Simulation summary

Calculations on an O atom (bonded to 3 In and 1 Ga; 3.80 Å from the defect) at interstitial H (charge -1; as a hydroxyl; nearest metals Zn at 2.4 Å, Zn at 2.5 Å, In at 2.6 Å, Zn at 3.0 Å and Ga at 3.4 Å) in InGaZnO4 (amorphous) with LAK on r²SCAN geometries (remark: such values missed their lab check; a learned potential made the glass; metals trap two of the electrons, and in HSE06 such forms are almost never as stable as charge +1) yield a ¹⁷O quadrupole coupling constant (C_Q) of 3.57 MHz. With r²SCAN with semicore states, we obtain for an O atom (bonded to 2 In, 1 Ga and 1 Zn at 1.86 to 2.39 Å) in amorphous multicomponent oxide with In, Ga and Zn cations in a mole ratio of 1:3:2 (defect-free, melt-quenched sample 2) (remark: such values missed their lab check; a learned potential made the glass) a ¹⁷O quadrupole coupling constant (C_Q) of -2.47 MHz. With HSE06 on r²SCAN geometries, we obtain for an O atom (bonded to 4 In at 2.10 to 2.47 Å) in amorphous In-Ga oxide (In:Ga = 3:1) (defect-free, quenched sample 1) (remark: such values missed their lab check; a learned potential made the glass) a ¹⁷O quadrupole coupling constant (C_Q) of 1.01 MHz. With HSE06 on r²SCAN geometries, we obtain for an O atom (bonded to 1 In and 3 Zn; 3.41 Å from the defect) at an O vacancy (charge +2; the missing O was bonded to 4 Zn; nearest metals Zn at 2.4 Å, Zn at 2.5 Å, Zn at 2.6 Å, Zn at 2.6 Å and Zn at 3.3 Å) in a-InZnO (In:Zn = 1:3) (remark: such values missed their lab check; a learned potential made the glass; includes a lasting rearrangement of the glass) a ¹⁷O quadrupole coupling constant (C_Q) of 2.92 MHz. Calculations on an O atom (bonded to 3 In and 1 Zn; 3.79 Å from the defect) at an O vacancy holding one H (charge -1; as H on metal; the missing O was bonded to 2 In, 1 Ga and 1 Zn; nearest metals Zn at 1.8 Å, In at 1.8 Å, Zn at 2.5 Å, In at 2.7 Å and In at 3.5 Å) in amorphous multicomponent oxide with In, Ga and Zn cations in a mole ratio of 4:1:1 with LAK on r²SCAN geometries (remark: such values missed their lab check; a learned potential made the glass; it may ionize in a larger cell; metals trap two of the electrons, and in HSE06 such forms are almost never as stable as charge +1; the sign means little, as η is near 1) yield a ¹⁷O quadrupole coupling constant (C_Q) of 2.63 MHz. With r²SCAN, we obtain for an O atom (bonded to 2 Ga and 1 Zn; to 1 In, 2 Ga and 1 Zn without the defect; 3.78 Å from the defect) at interstitial H (charge +1; as a hydroxyl; nearest metals In at 2.6 Å, In at 2.7 Å, In at 2.8 Å, Ga at 2.8 Å and In at 3.0 Å) in amorphous In-Ga-Zn oxide (In:Ga:Zn = 3:1:1) (remark: such values missed their lab check; a learned potential made the glass) a ¹⁷O quadrupole coupling constant (C_Q) of 4.85 MHz and an EFG asymmetry parameter η of 0.28.